At the r2SCAN level, heavily tin-doped 3C-SiC (F-43m, doping concentration 3.0×10²¹ cm⁻³, 6.25% Si-site substitution) (periodically doped with neutral impurities, r2SCAN cell parameters from before doping) (remark: not checked against measurements) shows a ⟨Δa/a⟩ expected on full cell relaxation of 0.997 %, a dopant lattice expansion coefficient β = (Δa/a)/N of 3.30 Å³ and a computed lattice-strain contribution to the doping-induced band gap change of 0.019 eV.

According to HSE06 (partly with r²SCAN force constants) + T-matrix and Boltzmann transport, a substitutional S impurity at the N site in β-Si₃N₄ (N site at Wyckoff 2c (3-fold axis), q = +1, without phonon–carrier scattering, defect density 1e20 cm⁻³, orientational average) (remark: the same calculation in r2SCAN missed its lab check on dopants that give free carriers; the defect's scattering is probably a little low; this method makes the pure crystal's conductivity far too high) has a phonon thermal conductivity at 300 K with defect-induced force-constant changes but no mass difference of 142 W/(m K).

According to ωB97M-V//ωB97X-D3(BJ), the gas-phase electron-impact dissociative ionization Si(O)H(OH) + e⁻ → H⁺ + SiO(OH) + 2e⁻ (remark: not checked against measurements) has a 0 K thermochemical limit for the reaction of 17.20 eV.

According to HSE06 ΔSCF, an O atom (bonded to 3 Ga at 1.86 to 2.02 Å and 1 Zn at 2.12 Å; 6.3 Å into the amorphous InGa3Zn2O8 from the interface) in a stack of amorphous HfO₂ film on amorphous InGa₃Zn₂O₈ (remark: atoms' shifts narrowly missed their lab check; one small model of the interface) has a core-level shift (CLS) of O 1s from its mean binding energy at interior sites of the amorphous InGa₃Zn₂O₈ of 1.06 eV.

According to transition-state theory on ωB97M-V//r²SCAN+rVV10, diethyl sulfide adsorbed on methylated a-SiO₂ representing SiOCH, with surface densities of 2.8 nm⁻² for Si-CH₃ and 1.4 nm⁻² for OH (1.45 nm² slab cell, gas phase at 10 Pa) (remark: not checked against measurements; one patch of a glass that a learned potential made; the slab may have a lower form) has a base-10 logarithm of the equilibrium fractional coverage of the intact adsorbate at 250 °C, without reactions of -6.0.

At the PBEsol + transition-state theory with r²SCAN vibrations level, the Ca adatom on Ca-terminated CrB-type CaSi(010) (ideal cut, lowest-energy termination) (remark: the same calculation in r2SCAN missed its lab check on pure metals' adatoms) shows a log10 of the defect diffusivity along [001] in cm²/s at 300 °C of -5.5, a log10(δD_s / cm³ s⁻¹) at 100 °C along [001], stoichiometric crystal of -37.1, a log10(δD_s / cm³ s⁻¹) at 300 °C along [001], stoichiometric crystal of -27.4 and a log10(δD_s / cm³ s⁻¹) at 400 °C along [001], stoichiometric crystal of -24.7.

At the TASK on r²SCAN+rVV10 geometries level, an MFM capacitor at V = 0 (film: Pca21 Hf₀.₅Zr₀.₅O₂ (001), both electrodes: W (110)) (8 cation planes thick, ordered alloy, bcc W strained to fit the film, abrupt single-domain model, polarization counted from cubic fluorite, with W in place of all the outermost cations and 1 O added for each outermost cation at its top interface, polarized toward the top interface) (remark: not checked against measurements) shows an out-of-plane electric field E_film (negative if opposed to the polarization P) of -0.5 MV/cm.

According to transition-state theory with Eckart tunneling on ωB97M-V//ωB97X-D3(BJ) (ωB97X-V for some structures), the gas-phase oxygen transfer Ru(PhEt) + N2O → RuO(PhEt) + N2 (PhEt: ethylbenzene) (remark: this method missed its lab check on rates; a lower saddle may exist; needs a change of spin, so may be far slower; overstated, as the saddle lies below the reactants) has a log10 of the per-collision reaction probability at 100 °C for the triplet pathway in the high-pressure limit of -3.5, a log10 of the per-collision reaction probability at 200 °C for the triplet pathway in the high-pressure limit of -3.8, a log10 of the per-collision reaction probability at 300 °C for the triplet pathway in the high-pressure limit of -4.0 and a log10 of the per-collision reaction probability at 400 °C for the triplet pathway in the high-pressure limit of -4.2.

At the PBE0-D3(BJ) level, gaseous GeCl2(CO) shows an interatomic distance between the central germanium atom and the chlorine atom of the ligand of 2.207 angstrom, an interatomic distance between the central germanium atom and the carbon atom of the ligand of 2.658 angstrom, an intrinsic atomic orbital charge on the central Ge of 0.57 e and a Q_Bader of the central Ge of 1.15 e.

At the rev-vdW-DF2 level, the band of the bend of OH bonded to two Hf (mixed with the Hf-O stretch of OH bonded to two Hf; the 4th highest in wavenumber of 5 such; one mode per cell) at the reacting site after the step O-H* + HfBr4 → O-HfBr3* + HBr on hydroxylated m-HfO₂(1̄11) (2.3 terminal OH and 2.3 μ-OH per nm²) (computational cell 1.3 nm² in area) (remark: such values missed their lab check in r2SCAN+rVV10; the product may have lower forms; less sure, as it couples to atoms that were held) shows a harmonic vibrational frequency of 594 cm⁻¹.

According to DLPNO-CCSD(T)/CBS//B3LYP-D4 plus ωB97M-V/SMD solvation, Si–Si bond rupture on H₂O attack in aqueous medium (silicon represented by the cluster SiH₂(OH)–SiH₂OH) (associative pathway in pure water, 3 extra explicit H2O) (remark: this method missed its lab check) has a Gibbs free energy barrier at 25 °C (largest rise from the reactants or any preceding minimum) of 124.7 kJ/mol and a log10 k (Eyring, per bond, k in s⁻¹, 25 °C, pure water) of -9.1.

According to r2SCAN, cobalt at the Σ7 (321)[1̄11] symmetric tilt grain boundary in body-centered cubic tungsten (solute concentration at the boundary of 1 atom/0.94 nm²) (remark: not checked against measurements) has a solute energy at the most stable free-surface site on either side of the fracture, relative to substitutional solution in bulk W (negative = segregates) of -1.19 eV.

According to transition-state theory on ωB97M(2)//PBE0-D3(BJ), the gas-phase reaction SiMe3(nPr) → SiHMe3 + propene (remark: not checked against measurements) has a log10 k∞ (s⁻¹) at 200 °C of -27.2, a log10 k∞ (s⁻¹) at 300 °C of -20.1 and a log10 k∞ (s⁻¹) at 400 °C of -15.1.

According to RPBE ΔSCF on r²SCAN+rVV10 geometries, a surface Ta atom (bonded to H and 5 N; 0.5 Å below the adsorbate-free surface's top heavy atom) beside reacted AsH3 (split into AsH2 (on Ta) and H (on Ta)) on clean (100) facet of the cubic polymorph of TaN (distorted structure) (coverage = 0.65/nm2) (remark: its lab check passed, but had no case like this; the thin slab distorts; the surface is metastable, as it has a lower form; the slab is probably too thin, so it may be 0.4 eV off; its calibration, in a metal, may not carry over; other products may be lower) has a Ta 4f7/2 core-level binding energy (CLBE, Fermi-level reference, aligned to one measured peak) of 23.67 eV.

According to rev-vdW-DF2//r²SCAN+rVV10, the reaction TaCl5 → TaCl4* + Cl* at a full inhibitor layer of aniline (bound by aniline → C6H6N* + ½ H2; 5.4 per nm²), less one molecule per cell, on clean Cu(111) (1.48 nm² of surface per supercell) (remark: not checked against measurements) has an energy of the adsorbed products relative to the separated reactants of 1.76 eV.

According to LAK + Landauer transport, the Sn-on-Ru substitutional defect at a CsCl-type RuAl Σ5 (310)[001] symmetric tilt CSL boundary (with 1.18 solute atoms per square nanometre) (remark: the same calculation in r2SCAN missed its lab check on pure metals' clean boundaries; may not be converged) has an increase in resistance-area product over the clean boundary of 0.030 fΩ m², a RA of 2.60 fΩ m², an average electron reflection coefficient of 77.2 % and a specific Landauer conductance (per unit area) of 0.2966 ×10¹⁵ S/m².